DFT results

Q: What does DFT (PBEsol) give for HfZnP2 (R3m, #160)?
A: The calculated direct band gap is 1.430 eV.

Q: What does PBE+D3(BJ) give for AlB3N4 (Imm2) (at 0.5 GPa)?
A: The lattice parameter along the a axis is 2.636 Å, the unit-cell parameter b is 13.04 Å, the unit cell dimension c is 4.703 Å, the calculated density is 2.370 g/cc, the average nearest-neighbour interatomic distance is 1.499 Å and the minimum first-shell distance around N is 1.366 Å.

Q: What does DFT (PBEsol) give for GaCrO3 (R32, #155) (+0.75% biaxial strain parallel to (0001)) (remark: doubtful)?
A: The hole effective mass (harmonic mean over directions) is 3.613 m_e.

Task: estimate the DFT (PBEsol) result for GaInPSb (Pmm2, #25) (+0.8% biaxial strain parallel to (010)) (remark: without LO-TO splitting).
Answer: highest optical phonon frequency at Γ 296 cm-1

Task: estimate the Buckingham (force field) result for titanium dioxide (P3221, #154) (remark: without LO-TO splitting).
Answer: highest optical phonon frequency at Γ 922 cm-1
When TiO2 (rutile, P42/mnm) is measured, the highest zone-centre phonon is 826 cm⁻¹ (B2g, highest Raman-active mode).

Task: estimate the WC result for Hf2MgO5 (Cmcm, #63) (under uniaxial strain of +2.25% in the [001] direction) (remark: doubtful).
Answer: hole effective mass (harmonic mean over directions) 1.092 m_e

Task: estimate the DFT-LDA result for Y6AlC2Pb (P4/mmm, #123) (-1% biaxial strain parallel to (001)).
Answer: lattice parameter along the a axis 4.755 Å, unit cell dimension c 9.642 Å, calculated density 6.031 g/cc, average nearest-neighbour interatomic distance 2.580 Å, minimum first-shell distance around Y 2.378 Å and maximum distance from Y to its first-shell neighbors 2.419 Å

Task: estimate the MACE-MPA-0 (machine-learned potential) result for LuTi5 (P6/mmm) (remark: doubtful: it relaxed to a cell whose proportions differ from the given one's by over 8%).
Answer: minimum optical phonon frequency ω_min at the Γ point (imaginary modes negative) -125.6 cm-1

Q: What does DFT (PBE) give for RuNiCu2Al4 (Pmmm)?
A: The volume per atom is 13.1 Å³ per atom.

Q: What does PBE+D3(BJ) give for CdBrI (P-4m2, #115) (cell parameters taken from HgBrI)?
A: The elastic stiffness coefficient c33 is 13.95 GPa and the elastic stiffness coefficient c44 is 5.78 GPa.

Task: estimate the MACE-MPA-0 (machine-learned potential) result for RbLiH2O2 (Pm).
Answer: ΔEf -1.47 eV per atom

Task: estimate the DFT (PBEsol) result for Al3Mg (Cmmm, #65) (+3% biaxial strain parallel to (001)).
Answer: lattice parameter along the a axis 5.990 Å, unit-cell parameter b 8.408 Å, unit cell dimension c 2.853 Å, calculated density 2.433 g/cc, average nearest-neighbour interatomic distance 2.853 Å and minimum first-shell distance around Mg 2.853 Å